First-principles data

Crystal, Symmetry, Method, Arithmetic mean of the Voigt and Reuss shear moduli [GPa], Young's modulus (Voigt–Reuss–Hill average) [GPa], Elastic constant C11 [GPa], Elastic constant C12 [GPa], Elastic constant C44 [GPa]
cubic ordered Sn0.5Si0.5O2, No. 216, rigid-ion Morse (force field), 23.36, 64.89, 113.3, 89.58, 36.68